| Crystal | System | Functional | Length of the breaking Zr–Cl bond [Å] | Zr–Cl Mayer BO (bond being broken) | Length of the breaking H–Br bond [Å] | H–Br Mayer BO (bond being broken) | Distance between the Zr and Br atoms of the bond being made [Å] | Mayer bond order of the developing zirconium–bromine bond |
|---|---|---|---|---|---|---|---|---|
| the transition state of the gas-phase protolysis ZrCl4 + HBr → ZrBrCl3 + HCl | singlet path | ωB97X-D3(BJ) | 2.55 | 0.63 | 1.69 | 0.46 | 2.74 | 0.59 |